We ran DFT-PBEsol on Y$_\text{Ba}$ in BaRb$_2$O$_2$ in C2/m, no. 12 (1 in 7) and found that its cell length a is 6.742 Å, its b is 3.891 Å, its lattice constant c is 11.60 Å, its average distance from the impurity site to the 6 nearest atoms is 2.361 Å and its ΔV$_{atom}$/V$_{atom}$ is 7.785 %.

We ran DFT-PBEsol on Zn4Ge4Te3Se in P3m1 (remark: doubtful: the cell and its end members may not have kept one structure) and found that its ΔE$_{mix}$ vs. P3m1 ZnGeTe and P3m1 ZnGeSe is 7.825 meV per atom.

When HgCuF$_5$ in P-1, no. 2 is calculated with LC-ωPBE (remark: doubtful), the calculated widest gap in the density of states around E$_F$ is 7.195 eV.

We ran DFT-r2SCAN on the (1 1 0) surface plane of AlCu$_4$Y$_5$ in P4/mmm, no. 123 (9.7 Å film) and found that its electronic density of states near the Fermi level (within about 0.2 eV) is 0.787 states/eV per atom.

We ran OFR2 on a neutral Ca interstitial in BaCaN4 in C2 (24-atom cell, from the pure elements) (remark: doubtful: it includes the strain energy of another functional's geometry) and found that its formation energy is 2.20 eV.

When neutral v$_\text{O}$ (site 1 of 2) in VTi$_2$O$_6$ in P4$_2$/mnm, no. 136 (36-atom cell) is calculated with OFR2, the calculated widest gap in the density of states around E$_F$ is 1.182 eV and the calculated energy gap between occupied and unoccupied states is 0.000 eV.

When Ge$_\text{As}$ in Ga$_2$CuAsSe$_2$ in I-4m2, no. 119 (1 in 9) is calculated with DFT (LDA), the substitution energy is 0.76 eV.

When Pb$_\text{In}$ in In$_2$Ni$_4$Sr in I4/mcm, no. 140 (1 in 8) is calculated with SCAN+rVV10, the electronic density of states near the Fermi level (within about 0.4 eV) is 0.904 states/eV per atom.

We ran r²SCAN+rVV10 on the (0 0 1) surface plane of NiIr in I4$_1$/amd, no. 141 (9.3 Å film) and found that its electronic density of states near the Fermi level (within about 0.2 eV) is 1.469 states/eV per atom.

When Sn$_2$Pd$_7$AgAu$_2$ in Cm, no. 8 is calculated with DFT-HSE06, the calculated band-gap energy is 0.00 eV.

We ran DFT-r2SCAN on a neutral F vacancy in YCuF6 in R-3 (32-atom cell) and found that its average displacement of first-nearest-neighbor atoms away from the defect site is -0.123 Å and its largest displacement magnitude among host-lattice atoms is 0.413 Å.

When Sn$_3$NiSr in I4mm, no. 107 is calculated with OFR2 (remark: doubtful: it includes the strain energy of another functional's geometry), the formation enthalpy is -0.46 eV/atom.

When Re substituting for Mo in Hf2MoFe3 in R-3m (1 in 4) is calculated with DFT-r2SCAN (remark: not the ground state), the electronic density of states near the Fermi level (within about 0.4 eV) is 0.679 states/eV per atom, the spin polarization near E$_F$ is 20.93 %, the total magnetization of the cell is 21.97 Bohr magnetons and the maximum local spin moment is 2.452 Bohr magnetons.

We ran DFT-r2SCAN on neutral Ga$_\text{Ir}$ (site 1 of 3) in ordered IrGa$_{0.2}$Al$_{0.8}$ in P4/mmm, no. 123 (40-atom cell, from the pure elements) and found that its formation energy is 2.95 eV.

When In$_2$Lu$_6$S$_7$O$_5$ in P1, no. 1 is calculated with MACE-MPA-0 (machine-learned potential) (remark: doubtful: the cell and its end members may not have kept one structure), the ΔE$_{mix}$ vs. R-3 Lu$_3$InO$_6$ and R-3 Lu$_3$InS$_6$ is 123.2 meV per atom.

We ran DFT-r2SCAN on FeBa$_2$O$_2$F$_2$ in I4/mmm, no. 139 and found that its electronic density of states near the Fermi level (within about 0.4 eV) is 0.220 states/eV per atom, its spin polarization near E$_F$ is -74.20 % and its maximum local spin moment is 3.413 Bohr magnetons.

We ran DFT-PBEsol on Pb substituting for Ag in Ag2MnF6 in C2/m (1 in 6) and found that its total magnetization of the cell is 10 Bohr magnetons and its maximum local spin moment is 2.845 Bohr magnetons.

We ran DFT-r2SCAN on neutral V$_\text{W}$ (site 3 of 3) in W$_7$Ta in P-4m2, no. 115 (32-atom cell) and found that its average displacement of first-nearest-neighbor atoms away from the defect site is -0.011 Å and its largest displacement magnitude among host-lattice atoms is 0.065 Å.

When Zr$_4$HfSe$_7$Te$_3$ in P3m1, no. 156 is calculated with optB88-vdW (remark: doubtful: it includes the strain energy of another functional's geometry), the formation enthalpy is -1.31 eV/atom.

When Co$_4$W$_3$NbGe$_4$ in Pm, no. 6 is calculated with SevenNet-0 (machine-learned potential), the cell volume per atom is 13.8 A^3/atom.

We ran DFT-PBEsol on Cu$_3$Ti in Pm-3m, no. 221 and found that its electronic density of states near the Fermi level (within about 0.4 eV) is 1.351 states/eV per atom, its spin polarization near E$_F$ is 13.14 % and its maximum local spin moment is 0.527 Bohr magnetons.

We ran DFT-PBEsol on the (0 0 1) surface plane of LuB$_{12}$ in Fm-3m, no. 225 (7.4 Å film) and found that its E$_{surf}$ is 4.04 J/m².

When Sr$_5$BaS$_2$Te$_2$Se$_2$ in Pm, no. 6 is calculated with SevenNet-0 (machine-learned potential), the cell volume per atom is 33.5 A^3/atom.

When HgCu$_2$SiTe$_3$S in Cm, no. 8 is calculated with DFT-PBEsol, the formation enthalpy is -0.15 eV/atom.